First-principles data

Bis(ethylcyclopentadienyl)ruthenium adsorbed on a full inhibitor layer of diethyl disulfide (bound by Et2S2 → 2 C2H5S*; 2.8 per nm²), less one molecule per cell, on clean TiN(100) (1.78 nm² periodic slab model) was studied in transition-state theory on r²SCAN+rVV10 (remark: not checked against measurements; with estimated vibrations), where its Arrhenius activation energy of molecular desorption at 250 °C equals 0.68 eV, its log10 of the prefactor of molecular desorption in s⁻¹ at 250 °C equals 18.2, its log10 of the rate coefficient for molecular desorption in s⁻¹ at 150 °C equals 10.1, its log10 of the rate coefficient for molecular desorption in s⁻¹ at 250 °C equals 11.7 and its log10 of the rate coefficient for molecular desorption in s⁻¹ at 350 °C equals 12.7. Within transition-state theory on HSE06-D3(BJ)//r²SCAN+rVV10, the reaction F* + Hf(NMe2)4 → NMe2* + HfF(NMe2)3 (Hf(NMe2)4 = tetrakis(dimethylamido)hafnium) on amorphous HfO2 with 6.7 F per nm² (1.19 nm² cell, gas at 10 Pa) (remark: not checked against measurements; one patch of a glass that a learned potential made; the slab has a lower form) is found to have an Arrhenius activation energy for desorption of the gaseous product at 250 °C of 2.05 eV and a log10 of the desorption rate constant of the gaseous product in s⁻¹ at 250 °C of 1.7. Within optB88-vdW//r²SCAN+rVV10, the reaction Hf(NMe2)4 → Hf(NMe2)3* + NMe2* (Hf(NMe2)4 = tetrakis(dimethylamido)hafnium) at a full inhibitor layer of butanethiol (bound by BuSH → C4H9S* + ½ H2; 6.1 per nm²) on W (110), bare (1.48 nm² periodic slab model) (remark: not checked against measurements; from a constrained structure, not a true saddle) is found to have a TS energy relative to separated reactants of 8.27 eV, a transition-state energy relative to the adsorbed state of 8.94 eV and a transition-state destabilization by the inhibitor (positive if raised), inhibited minus uninhibited surface at their respective best sites of 11.23 eV. Within transition-state theory on r²SCAN+rVV10, the reaction C4H11O3Si* + H2O → Si(nBu)(OH)3 + OH* at a full inhibitor layer of butyltrihydroxysilane (bound by Si(nBu)(OH)3 → SiC4H11O3* + ½ H2; 5.4 per nm²) on Cu (111), bare (10 Pa gas pressure, 1.48 nm² cell) (remark: this method missed its lab check on layers' densities and losses; a higher saddle may lie on the way; a lower path may exist) is found to have a log10 of the site-normalised net rate (s⁻¹) at 150 °C, parallel reactions not considered of -9.1, a log10 of the site-normalised net rate (s⁻¹) at 250 °C, parallel reactions not considered of -5.5, a log10 of the site-normalised net rate (s⁻¹) at 350 °C, parallel reactions not considered of -3.1 and a log10 of the site-normalised net rate (s⁻¹) at 450 °C, parallel reactions not considered of -1.8. Within transition-state theory on rev-vdW-DF2//r²SCAN+rVV10, the reaction RuCp2 → Ru(C5H5)* + C5H5* (opening one of the surface's Si-O bonds; RuCp2 = bis(cyclopentadienyl)ruthenium) on Si-CH₃-terminated amorphous SiO₂ (4.1 groups per nm²) (10 Pa gas pressure, 1.45 nm² cell) (remark: this method missed its lab check on sticking probabilities; may include the release of crowding strain; one patch of a glass that a learned potential made; the product can fall back, so it assumes a further step that takes 1 s; the saddle may be that of another motion; the slab may have a lower form) is found to have a log10 of the site-normalised net rate (s⁻¹) at 150 °C, parallel reactions not considered of -58.1, a log10 of the site-normalised net rate (s⁻¹) at 250 °C, parallel reactions not considered of -49.5, a log10 of the site-normalised net rate (s⁻¹) at 350 °C, parallel reactions not considered of -43.5 and a log10 of the site-normalised net rate (s⁻¹) at 450 °C, parallel reactions not considered of -39.2. Within transition-state theory on rev-vdW-DF2//r²SCAN+rVV10, methoxo(methyl)bis(methylcyclopentadienyl)hafnium adsorbed on Ru (0001), bare (10 Pa gas pressure, 1.01 nm² cell) (remark: this method missed its lab check on desorption; crowded by its periodic images; the adsorbed molecule has a nearly broken bond) is found to have a log10(θ) at adsorption-desorption equilibrium for the intact molecule, 250 °C, reactions ignored of 0.0.